Simulation summary

At the GFN1-xTB (tight binding) level, the titanium vanadium carbide Ti3V2C5 in No. 12 shows a bulk modulus B of 254 GPa.